Task: estimate the r2SCAN result for Bi-doped Si3Ge (P-4m2, 3.12% of Ge sites substituted, 3.8×10²⁰ cm⁻³) (ordered alloy supercell, periodic charge-neutral doping, pristine r2SCAN lattice constants, SOC not included) (remark: not checked against measurements).
Answer: energy of the conduction-band valley on the Γ→Z line at 0.33 of its length relative to the CB minimum, undoped host 0.189 eV and change on doping in the energy of the conduction valley at 0.33 of the way from Γ to Z relative to the band edge 0.084 eV